Calculated properties

Within HISS, the Zn_Si–Zn_Si complex in Si (elemental silicon) (M_tot = 1 μ_B at q = -1, M_tot = 0 μ_B at q = -2) (remark: this method missed its lab check) is found to have a transition level above valence band (-1/-2) of 0.66 eV and a transition level below conduction band (-1/-2) of 0.76 eV.
Within r2SCAN+rVV10, P_Hf at the 180° domain wall on (010) in polar orthorhombic Hf0.5Zr0.5O2 (space group Pca2_1) (Pbca-like wall with tetragonal mode reversed and polar layers in registry, layered cation order along c, q = +1, defect at (0, 0, 0) in the nonpolar parent cell, one defect per 53 Å² of wall, wall motion with O passing through the cation plane) (remark: not checked against measurements) is found to have a barrier for the same area of wall without the defect of 0.743 eV.
Within HSE06 on r2SCAN geometries, an O atom (bonded to 2 In and 1 Ga; 3.08 Å from the defect) at an O vacancy holding one H (charge -1; as H on metal; the missing O was bonded to 4 In; nearest metals In at 1.9 Å, In at 2.1 Å, In at 2.4 Å, In at 2.9 Å and Ga at 3.5 Å) in amorphous indium gallium zinc oxide with an atomic ratio of In:Ga:Zn = 3:2:1 (remark: such values missed their lab check; a learned potential made the glass; it may ionize in a larger cell; metals trap two of the electrons, and in HSE06 such forms are almost never as stable as charge +1) is found to have a quadrupole coupling C_Q of ¹⁷O of 5.32 MHz.
Within r2SCAN meta-GGA, an O atom (bonded to 3 Hf at 2.04 to 2.09 Å; 3.0 Å from the defect's centre; 4.4 Å into the monoclinic HfO2(010) from the electrode's outer plane) at Si on Hf's site (2.0 Å into the monoclinic HfO2(010) from the electrode's outer plane) in a stack of monoclinic HfO2(010) between W(110) electrodes with 5.6 more O per nm² (remark: one small model of the interface; includes a wider rearrangement of the stack) is found to have a Bader charge of O (ground state) of -1.31 e and a gain of electrons on the atom with a core hole (in the bands within about 1 eV of the Fermi level) of 0.00.
C–SiH3 bond scission in cyclo[CH(SiH3)CHCHCHCH]* giving (Cp)* + SiH3* on Mo/Si-terminated tetragonal MoSi2(110) was studied in harmonic transition-state theory on r2SCAN+rVV10//rev-vdW-DF2 (remark: the same calculation in rev-vdW-DF2 missed its lab check on barriers; the barrier may be far too high, as the path may not begin at the reactant's lowest pose), where its log10 of the forward rate constant in s⁻¹ (200 °C) equals 1.5, its log10 of the forward rate constant in s⁻¹ (300 °C) equals 3.6, its log10 of the forward rate constant in s⁻¹ (400 °C) equals 5.1, its log10 of the backward rate constant in s⁻¹ (300 °C, per site at unit coverages) equals 6.4 and its log10 of the reaction probability per collision from the gas (300 °C) equals 0.0.
Within PBEsol ΔSCF on r2SCAN+rVV10 geometries, a Cl atom (bonded to 3 Co of the surface) of adsorbed atomic Cl on clean (0001) surface of cobalt (coverage 1.19 × 10¹⁴ cm⁻²) is found to have a core-level Cl 2p3/2 binding energy (from the Fermi level, calibrated to one measured line) of 198.76 eV.
The V_O–Ga_Mg complex in MgO (magnesium monoxide) (lowest formation energy configuration for each q) was studied in DD-r2SCAN (remark: the supercell may bias an open shell's anisotropy; not checked against measurements), where its lowest principal value of the elastic dipole (positive if it expands the crystal) (charge 0) equals 5.1 eV, its middle principal value of the elastic dipole (positive if it expands the crystal) (charge 0) equals 8.2 eV and its highest principal value of the elastic dipole (positive if it expands the crystal) (charge 0) equals 8.2 eV.
Within r2SCAN with semicore states, an O atom (bonded to 2 Ga and 1 Zn at 1.82 to 1.93 Å) (the lower in coupling of 2 such) in amorphous indium gallium zinc oxide with an atomic ratio of In:Ga:Zn = 1:2:1 (sample 7, generated by quenching, no defect introduced) (remark: such values missed their lab check; a learned potential made the glass) is found to have a quadrupole coupling C_Q of ¹⁷O of 4.81 MHz.
The reaction O-H* + Al(NMe2)3 → O-Al(NMe2)2* + HNMe2 (first ligand exchange) on OH-terminated α-cristobalite SiO2(101) with 4.9 OH nm⁻² as single silanols (in-plane supercell area of 1.63 nm²) was studied in r2SCAN+rVV10, where its zero-point correction to the adsorption energy before reaction equals 0.03 eV and its zero-point correction to the reaction energy (from the separated reactants to the separated products) equals 0.00 eV.
Within binary-encounter-Bethe (BEB) theory on Hartree-Fock orbitals with an ωB97M-V threshold, gaseous ReBr5 (name: rhenium pentabromide) (remark: not checked against measurements; its ionization threshold is unsure) is found to have a total electron-impact ionization cross section at 10 eV of 0.151 Å², a total electron-impact ionization cross section at 12 eV of 1.08 Å² and a total electron-impact ionization cross section at 15 eV of 4.24 Å².
gaseous VCp(OH)⁻ (anion of: (cyclopentadienyl)(hydroxo)vanadium) was studied in ωB97M-V//ωB97X-D3(BJ) (remark: the ion is at best metastable), where its ground-state spin multiplicity equals 5.
Within RPBE, intergranular diffusion of Mg along the Σ5 (310)[001] symmetrical tilt boundary in fcc Rh (remark: the same calculation in r2SCAN missed its lab check; may depend on the cell's width) is found to have an activation energy including any defect formation (along [001]) of 1.73 eV, an activation energy in the easiest direction minus the bulk's of -1.58 eV and an activation energy in the easiest direction minus the bulk's, plus the segregation energy of -2.08 eV.
polar orthorhombic (Pca21) ZrO2 with Ho on 12.5% of the cation sites and compensating vacancies on 3.12% of the O sites (fully relaxed, single Zr28Ho4O62 SQS) was studied in r2SCAN+rVV10 (remark: a more distorted form of the stress-free polar phase is lower), where its mean Born effective charge of Ho equals 3.98 e, its mean Born effective charge of Zr equals 5.30 e and its mean Born effective charge of O equals -2.65 e.
An O atom (bonded to C, and to Ti of the surface) of intact adsorbed MeCHO on hydroxylated anatase TiO2(001) surface (4.7 terminal OH/nm²) (coverage 0.78 × 10¹⁴ cm⁻²) was studied in r2SCAN ΔSCF on r2SCAN+rVV10 geometries (remark: the real surface's full reconstruction is left out; at best metastable, as a reacted form is lower), where its initial-state part of the O 1s shift (relative to the substrate's own line) equals 1.04 eV.
Within PBE0-D3(BJ)//ωB97X-D3(BJ), the gas-phase protolysis Ni(EtCp)2 + CH3OH → Ni(CH3O)(EtCp) + EtCpH (EtCpH: 1-ethylcyclopentadiene) (remark: the same calculation in ωB97M-V missed its lab check on activation energies; the saddle lies below the separated products) is found to have an activation enthalpy at 298 K (from separated reactants, triplet path) of 75.0 kJ/mol.
The (110) surface of TaN (space group Fm-3m) (15.5 Å slab, a cut that shares one atomic plane's atoms between the two sides, with N outermost on one side and Ta on the other, reconstructed in a cell of 3.11 × 8.79 Å, on the side cut with N outermost, for the N atom 2.40 Å below the outermost atom) was studied in r2SCAN meta-GGA (remark: in r2SCAN the structure is unstable, or nearly so, even before it's strained; may depend on the slab's thickness; r2SCAN probably overstates the clean faces' magnetism; the clean faces are a reconstruction, which may need heat to form; the slab may have begun to change phase, so it may depend on the thickness; the slab has begun to turn into another phase), where its Bader charge equals -1.58 e and its shortest N-Ta distance equals 1.931 Å.
an additional Co atom in phosphosilicate glass (PSG) containing one P atom for every eight Si atoms (defect charge +1, ensemble average over cells) was studied in HSE06 on r2SCAN geometries (remark: not checked against measurements; the glass is a bond-switching model), where its barrier to migrate 10 Å from its lowest site equals 1.08 eV.
Within PBEsol ΔSCF on r2SCAN+rVV10 geometries, a C atom (bonded to H and C, and to Al of the surface) of intact adsorbed C2H2 on bare α-Al2O3 (0001) substrate (coverage 0.73 × 10¹⁴ cm⁻²) (remark: not checked against measurements) is found to have a core-level C 1s binding-energy shift (relative to C bonded to H and C in gaseous C2H2) of -3.33 eV.
the transition state of the gas-phase reaction CoCp(CO)2 + Si(OH)(OSiH3)3 → Co(OH)(CO)2 + Si(OSiH3)3(cyclo[CHCHCHCHCH]) (triplet path; second reactant: a molecular model of a lone silanol; surface modeled: silica) was studied in ωB97X-D3(BJ) (remark: another of the model's groups binds in the highest saddle, which may lie too low), where its magnitude of the imaginary frequency equals 148 cm-1, its Co-O distance (additional bond between the two reactants) equals 2.25 Å, its Co-O Mayer bond order (additional bond between the two reactants) equals 0.19, its C-Si distance (additional bond between the two reactants) equals 2.70 Å, its C-Si Mayer bond order (additional bond between the two reactants) equals 0.19 and its total Hirshfeld charge on the first reactant's atoms equals 0.12 e.
The band of the N-H stretch of NH bonded to two Hf and Mo (one mode per cell) at the reacting site after the step N-H* + MoO2Cl2 → N-MoO2Cl* + HCl on aminated monoclinic HfO2(001), with 3.8 bridging NH2 and 3.8 bridging OH per nm² (1.1 nm² cell) was studied in r2SCAN+rVV10 (remark: not checked against measurements; the product may have lower forms), where its infrared intensity (per cell, field normal to the surface) equals 0.9 km/mol.
Within ωB97X-D3(BJ), the Ta(CH3O)3(NH2)2···NH3 precursor complex on the gas-phase protolysis pathway to Ta(CH3O)2(NH2)3 + CH3OH (spin-zero state) is found to have a Ta-O distance (bond that the reaction breaks) of 1.95 Å, a Ta-O Mayer bond order (bond that the reaction breaks) of 1.01, a H-N distance (bond that the reaction breaks) of 1.01 Å, a H-N Mayer bond order (bond that the reaction breaks) of 0.96, a Ta-N distance (bond that the reaction forms) of 2.38 Å and a Ta-N Mayer bond order (bond that the reaction forms) of 0.37.
The Mg_Zr–Ge_Zr complex in baddeleyite (zirconium(IV) oxide) (charge -1, spin 1/2, about C1 symmetry, nucleus: Mg with 6 O at 2.07 to 2.32 Å, part of the defect, 2.91 Å from the atom with the most spin) was studied in DD-PBE0 on HSE06 geometries (remark: this charge is never the stable one; the isotropic part lacks core polarization), where its isotropic ²⁵Mg hyperfine coupling a equals 0.21 MHz and its axial ²⁵Mg hyperfine coupling b (A∥ = a + 2b) equals -0.17 MHz.
Within r2SCAN+rVV10 with HSE06 band edges, Sr_Cd in wurtzite cadmium monosulfide (space group P63mc, No. 186) (remark: a further charge may be stable) is found to have an only stable charge of 0.00 e.
H3PO4 cleavage of the Si-O bond in Si(CH2CH2CF3)(OH)2-OSiH3, a cluster model of a low-k film or silane monolayer, in aqueous solution (3 extra explicit H2O, [etchant] = 1 M, associative pathway) was studied in ωB97M-V/C-PCM//B3LYP-D4 (remark: this method missed its lab check; a lower path may exist), where its Gibbs energy barrier at 25 °C (largest rise from the reactants or any minimum reached first) equals 79.3 kJ/mol and its log10 of the Eyring rate per bond in s⁻¹ (25 °C, 1 mol/L of etchant) equals -1.1.